HfTi₂Pd₄Sb₄ (hafnium titanium palladium antimonide) (space group I-42m), (101) facet, top layer half a layer of Sb, then Pd / r2SCAN meta-GGA / work function 4.40 eV
La4SiAs2 (space group I-42d), (101) surface, ending in As over LaAs / r2SCAN+rVV10 / work function 3.40 eV
YPtSi (yttrium platinum silicide) (space group Pnma), (100) facet, top layer half a layer of Y, then Si, Pt, Pt, Si and 2 Y / r2SCAN meta-GGA / work function 2.40 eV
ZrCuGa₂ intermetallic (space group P4/mmm), (100) facet, top layer CuGa, then ZrGa / r2SCAN meta-GGA / work function 4.19 eV
Lu₂CoAl₃ intermetallic (space group P6₃/mmc), (10-10) facet, top layer Lu₂Al, then 2 Al / r2SCAN meta-GGA / work function 3.40 eV
Pt3Ge2 (space group Pnma), (010) surface, ending in Ge over 2 Pt / r2SCAN meta-GGA / work function 4.79 eV
BaAgInGe₂ (barium silver indium germanide) (space group I-4m2), (101) facet, top layer Ba, then In / r2SCAN meta-GGA / work function 1.98 eV
SrMgAu₂Ga intermetallic (space group I-4m2), (101) facet, top layer half a layer of Sr, then Ga / r2SCAN meta-GGA / work function 3.03 eV
Zr₂Co₁₂P₇ (zirconium cobalt phosphide) (space group P-6), (11-20) facet, top layer CoP, then P / r2SCAN meta-GGA / work function 4.59 eV
Ru₄Al₁₃ intermetallic (space group C2/m), (001) facet, top layer 2 Al, then 4 Al / r2SCAN meta-GGA / work function 4.22 eV
MnCu₄In intermetallic (space group P6₃mc), (10-11) facet, top layer Mn, then 2 Cu / r2SCAN meta-GGA / work function 4.14 eV
Sc₄Y₂Ge₃O₂(001) surface (space group I4/mmm), top layer Y, then Ge / r2SCAN meta-GGA / work function 2.68 eV